Computed values

Compound; Space group; Case; Method; Remark; Electron work function [eV]
KSmS2; R-3m; (11-20) surface, 4.1 Å film; PBEsol+SOC; -; 4.32
MgCu2In; -; (110)-oriented film, ≈11 Å thick, Cu → Zn substitution at the outermost Cu sites; r²SCAN; doubtful; 4.18
trigonal Pt3Pd2Zn4; P-3m1, no. 164; (11-20) facet, 6.4 Å thick; OFR2; -; 4.91
tetragonal Zr2TiNbN4; P4mm, no. 99; (110) facet, 11.1 Å thick; GGA-PBEsol; -; 2.66
tetragonal EuIn2Ir4Ge4; I-42m, no. 121; (100) facet, 10.4 Å thick; HSE; -; 4.58
rhombohedral Ba2Pt6AlP; R-3m, no. 166; (11-20) facet, 6.5 Å thick; HSE; -; 4.25
TaNiSi; R-3m; (10-11) surface, 9.9 Å film; HSE; -; 4.76
trigonal HfSTe; P3m1, no. 156; free-standing 2D crystal, 3 ML; DFT-LDA; doubtful; 4.88